Simulation summary

With DFT-r2SCAN, we obtain for triclinic C6Lu5Sc3 (P1, No. 1) a formation energy of -0.61 eV/atom.

Calculations on orthorhombic BiBrCa4Te2 (Cccm, No. 66) with DFT-HSE06 (remark: doubtful) yield an average electron effective mass of 0.33 mₑ.

Calculations on a (100)-oriented surface of orthorhombic Li2O3Zr (Cmmm, No. 65) (8.4 Å film) with DFT-r2SCAN yield a surface formation energy of 0.94 J/m2.

With DFT-HSE06, we obtain for neutral Li_{i} in trigonal MgS4Se4Zn7 (P3m1, No. 156) (48-atom cell, from the pure elements) (remark: doubtful: it includes the strain energy of another functional's geometry) a defect formation enthalpy ΔH_f of 1.22 eV.

With DFT-PBEsol, we obtain for a (100)-oriented surface of tetragonal Al4Ir3Rh (I4/mmm, No. 139) (8.4 Å film) a surface formation energy of 2.15 J/m2.

With HSEsol, we obtain for a (001)-oriented surface of tetragonal MoO6V2 (P4_2/mnm, No. 136) (12.3 Å film) a total magnetic moment per atom of 0.44 μ_B/atom.

With DFT (LDA), we obtain for a (001)-oriented surface of monoclinic AuO (C2/c, No. 15) (7.7 Å film) a calculated band-gap energy of 0.00 eV.

With DFT-PBEsol, we obtain for a (11-20)-oriented surface of rhombohedral AgAu2Nb (R3m, No. 160) (8.7 Å film) a work function φ of 4.55 eV.

With DFT-r2SCAN, we obtain for Mo substituting for Nb in RbB2NbO6 (Pmn21) (1 in 4) a M_tot per cell of 0.999 Bohr magnetons.

Calculations on Hg_{Ga} (11-fold site) in trigonal Co2Ga3 (P-3m1, No. 164) (5.56% Hg) with DFT-r2SCAN yield a near-Fermi-level density of states (DOS, window half-width ≈ 0.4 eV) of 0.779 states/eV per atom.

With DFT-r2SCAN, we obtain for Cd substituting for Pd in Y3Pd2Al7 (R-3m) (1 in 8) a near-Fermi-level density of states (DOS, window half-width ≈ 0.4 eV) of 0.434 states/eV per atom.

With DFT-HSE06, we obtain for orthorhombic AsIn6P5 (Pmm2, No. 25) a calculated widest gap in the density of states around E_F of 1.181 eV and a calculated occupied-unoccupied gap of 1.181 eV.

Calculations on neutral Ag_{Au} in tetragonal Ag2Au (I4_1/amd, No. 141) (24-atom cell, Ag-rich) with DFT-HSE06 (remark: doubtful: it includes the strain energy of another functional's geometry) yield a defect formation enthalpy ΔH_f of -0.02 eV.

With r2SCAN+rVV10, we obtain for a (010)-oriented surface of monoclinic BiRuSb (P2_1/c, No. 14) (13.6 Å film) (remark: doubtful: it includes the strain energy of another functional's geometry) a surface formation energy of 1.26 J/m2.

Calculations on ScZr2Au6 (C2/m) with DFT-PBEsol (remark: without LO-TO splitting) yield a highest optical phonon frequency at Γ of 226 cm⁻¹.

Calculations on Ge_{P} (next to 2 Al, 1 Ga and 1 P) in monoclinic ordered Ga0.5Al0.5P (C2/m, No. 12) (1 in 16) with DFT-r2SCAN yield a lattice constant a of 13.17 angstrom, a unit-cell parameter b of 3.858 angstrom, a unit-cell parameter c of 6.678 angstrom, an average distance from the impurity site to the 4 nearest atoms of 2.412 angstrom and a relative change in mean atomic volume of 0.844 %.